{"compound": "heavily doped SiGe (F-43m) with 0.926% substitution of Ge by Bi ([Bi] = 2.2×10²⁰ cm⁻³)", "system": "atomically ordered alloy, neutral dopants on a regular lattice, r2SCAN cell of the dopant-free crystal, SOC off", "method": "LAK on r2SCAN geometries", "remark": "not checked against measurements", "shift of the valence band edge on doping (aligned at the host's cores) [eV]": -0.010, "spectral weight kept by the valence band edge [%]": 100, "share of the valence band edge on Bi [%]": 0.6, "shift of the conduction band edge on doping (aligned at the host's cores) [eV]": -0.034, "spectral weight kept by the conduction band edge [%]": 96, "share of the conduction band edge on Bi [%]": 2.7}
{"compound": "2H-WS2 (P63/mmc) with Br on 6.25% of the S sites (2.3×10²¹ cm⁻³)", "system": "bulk layered crystal, periodic array of neutral dopants, at the undoped r2SCAN+rVV10 lattice, no spin-orbit coupling", "method": "HSE06 on r2SCAN+rVV10 geometries", "remark": "not checked against measurements", "shift of the valence band edge on doping (aligned at the host's cores) [eV]": -0.067, "spectral weight kept by the valence band edge [%]": 96, "share of the valence band edge on Br [%]": 0.4, "shift of the conduction band edge on doping (aligned at the host's cores) [eV]": -0.358, "spectral weight kept by the conduction band edge [%]": 79, "share of the conduction band edge on Br [%]": 5.3}
{"compound": "heavily doped InAs (F-43m) with 3.7% substitution of In by Ge ([Ge] = 6.6×10²⁰ cm⁻³)", "system": "neutral dopants in a periodic supercell, lattice constants fixed at the undoped r2SCAN+rVV10 values, without SOC", "method": "HSE06 on r2SCAN geometries", "remark": "not checked against measurements", "shift of the valence band edge on doping (aligned at the host's cores) [eV]": -0.043, "spectral weight kept by the valence band edge [%]": 98, "share of the valence band edge on Ge [%]": 0.3, "shift of the conduction band edge on doping (aligned at the host's cores) [eV]": -0.312, "spectral weight kept by the conduction band edge [%]": 80, "share of the conduction band edge on Ge [%]": 7.8}
{"compound": "GaAs (F-43m) with Sn on 3.7% of the Ga sites (8.1×10²⁰ cm⁻³)", "system": "periodic array of neutral dopants, at the undoped r2SCAN lattice, no spin-orbit coupling", "method": "DFT (r2SCAN)", "remark": "not checked against measurements", "shift of the valence band edge on doping (aligned at the host's cores) [eV]": -0.047, "spectral weight kept by the valence band edge [%]": 99, "share of the valence band edge on Sn [%]": 1.0, "shift of the conduction band edge on doping (aligned at the host's cores) [eV]": -0.082, "spectral weight kept by the conduction band edge [%]": 95, "share of the conduction band edge on Sn [%]": 4.9}